We ran r2SCAN meta-GGA on Rh3Bi2S2 (R-3m) and found that its lattice parameter a is 5.909 Å and its c-axis length is 13.40 Å.

We ran GGA-PBEsol on a Ge atom occupying a Si lattice site (site 3 of 3) in lanthanum manganese iridium silicide (La2MnIr3Si4) (C222, No. 21) (1 in 12) and found that its lattice parameter a is 5.870 Å, its length of lattice vector b is 5.872 Å, its c-axis length is 10.04 Å, its average of the 5 shortest interatomic distances from the doping site is 2.506 Å and its change in average atomic volume is 0.564 %.

We ran r²SCAN+D3(BJ) on Hf2Pt2Se5Te3 (Pm, No. 6) and found that its lattice parameter a is 6.295 Å, its length of lattice vector b is 3.807 Å and its c-axis length is 12.57 Å.

When Li3NbO4 (Pmn21) is calculated with HSE06 hybrid DFT, the lattice parameter a is 6.492 Å, the length of lattice vector b is 5.595 Å and the c-axis length is 4.946 Å.

We ran HSE06 hybrid DFT on an I atom occupying a Cl lattice site in Cs2SnCl4Br2 (I4/mmm, No. 139) (1 in 16) and found that its lattice parameter a is 7.758 Å, its c-axis length is 10.79 Å, its d_avg (doped site to nearest atom) is 2.823 Å and its change in average atomic volume is 2.103 %.

We ran HSE06 hybrid DFT on barium tin telluride (BaSn2Te3) (C2/c, No. 15) and found that its lattice parameter a is 14.86 Å, its length of lattice vector b is 6.786 Å, its c-axis length is 9.324 Å, its volumetric mass density is 5.638 g/cm^3, its mean nearest-neighbour (NN) spacing is 3.106 Å and its lattice angle β of the conventional cell is 108.4 °.

When nickel silicide (Ni3Si) (I4/mmm, No. 139) is calculated with r2SCAN meta-GGA, the lattice parameter a is 3.494 Å, the c-axis length is 13.68 Å, the volumetric mass density is 8.120 g/cm^3, the mean nearest-neighbour (NN) spacing is 2.430 Å and the minimum nearest-neighbour distance is 2.422 Å. As measured, Ni3Si (Pm-3m) has a density of 7.87 g/cm³.

We ran r2SCAN meta-GGA on Ge substituting for In (site 2 of 2) in InBP2 (R3m) (1 in 8) and found that its lattice parameter a is 3.636 Å, its c-axis length is 37.66 Å, its average of the 4 shortest interatomic distances from the doping site is 2.388 Å and its change in average atomic volume is -1.642 %.